Computed values

tetragonal BMgN<sub>2</sub>Na in I-4m2, tetragonal by HSE06 → computed direct band gap 3.976 eV
cubic Ca<sub>6</sub>ZrSe<sub>8</sub> (calcium zirconium selenide) in Fm-3m, cubic by HSE06 → computed direct band gap 2.571 eV
trigonal BSe in P-3m1, trigonal, on the lattice of BS by GW (G₀W₀@HSE06) → computed direct band gap 4.796 eV
monoclinic AgO<sub>3</sub>P in C2/m, monoclinic, on the lattice of AgAsO3 by r2SCAN+D4 → computed direct band gap 1.127 eV
Al2BPAs2 in P3m1, -1% biaxial strain in the (0001) plane by HSE06 → computed direct band gap 1.194 eV
NaAlSe2 in R3m by r2SCAN0 → computed direct band gap 4.041 eV
orthorhombic InO<sub>4</sub>P in Cmmm, orthorhombic, +1.8% shear strain between [010] and [100] by M06 → computed direct band gap 3.605 eV
orthorhombic HgSTe<sub>2</sub>Zn<sub>2</sub> in Imm2, orthorhombic by HISS → computed direct band gap 1.465 eV, orientationally averaged effective hole mass (harmonic average) 0.251 m0